Computed values

According to r²SCAN, CaBeO2 (I-42d) has a shear modulus of 56 GPa and a Young's modulus of 149 GPa. According to r²SCAN+rVV10, AlSiS (R3̄m, rhombohedral) has a volume of 21.4 Å³/atom. At the r²SCAN level, the (110) face of AlCr(BO₃)₂ (C2/m, monoclinic) shows an ionization potential of 6.23 eV. At the r²SCAN level, CrTiO₃ (R3̄, rhombohedral) (remark: the magnetic order is undecided) shows a magnetic moment of 0.00 μB/atom. At the r²SCAN+rVV10 level, Sc₂Zn₂O (Fd3̄m, cubic) shows a frequency of ⁴⁵Sc's highest NQR line of 14.83 MHz. According to Boltzmann equation in r²SCAN+rVV10, cristobalite-like GeSe₂ (I4̄2d, tetragonal) has a share of the lattice thermal conductivity that is tunnelling between modes at 300 K by the Boltzmann equation in r2SCAN of 2.00 %, a ratio of the best direction's lattice thermal conductivity to the worst's at 300 K by the Boltzmann equation in r2SCAN of 1.57, a lattice thermal conductivity in r2SCAN with dispersion forces at 300 K in the worst direction of 3.00 W/(m K), a mean width of the phonons, as a share of their frequency, at 300 K by the Boltzmann equation in r2SCAN of 0.90 % and a mean lattice thermal conductivity at 300 K by the Boltzmann equation in r2SCAN of 3.60 W/(m K). At the r²SCAN level, the (202̄1) face of Sc₂SeS (P6₃/mmc, hexagonal) shows a surface energy of 0.99 J/m2. According to r²SCAN, ScAlO₃ (P6₃cm, hexagonal) has a calculated least direct gap of 5.27 eV. According to r²SCAN, Pd₃Ga₂O₉ (C2/m, monoclinic) has a density of 5.25 g/cm³, an energy above competing phases of 21 meV/atom and a cohesive energy of 4.12 eV/atom. According to r²SCAN+U, TaMoO4 (I41md) (temperature: 300) has a share of the heat-carrying phonons' scattering that is by four-phonon collisions at 300 K by the Boltzmann equation in r2SCAN+U of 4.7 % and a free path beyond which half of the heat is carried at 300 K by the Boltzmann equation in r2SCAN+U of 83.1 nm. At the r²SCAN level, BeGaHfN₃ (Cc, monoclinic) shows a density of 7.47 g/cm³, an energy above competing phases of 139 meV/atom and a cohesive energy of 5.71 eV/atom. According to Boltzmann transport with scattering in proportion to the density of states (r²SCAN's bands fitted to HSE06's, with spin-orbit coupling), Bi₂Te₃ (P3̄m1, trigonal) (temperature: 600, bands: hse06, doping: 19) has a Seebeck coefficient with 10¹⁹ electrons per cm³ at 600 K, with scattering in proportion to the density of states of -131 μV/K and a Seebeck coefficient with 10¹⁹ holes per cm³ at 600 K, with scattering in proportion to the density of states of -144 μV/K. At the r²SCAN+U level, NaFe4B2N2F10 (P21) shows a density of 3.58 g/cm³ and an energy above competing phases of 60 meV/atom. At the r²SCAN level, Dy₃GaO₆ (Cmc2₁, orthorhombic) (remark: 4f moments left out) shows a magnetic moment of 0.00 μB/atom. At the PBEsol+DMFT at 600 K with no U on the anions level, triclinic FeVO₄ shows a photon energy at which an insulator's absorption reaches 5 per μm by DMFT of 2.4 eV, an absorption coefficient at 633 nm by DMFT of 0.0 per μm, a reflectance at 633 nm by DMFT of 17 %, a gap of the paramagnet in DMFT's optics of 2.2 eV and a solar absorptance of a 200 nm film by DMFT of 21 %. In the lab, FeVO4 (P-1) shows a band gap of 2.1 eV (phase I). According to r²SCAN, HfTa₃Ir₄Sn₄ (P4̄3m, cubic) has a magnetic moment of 0.00 μB/atom.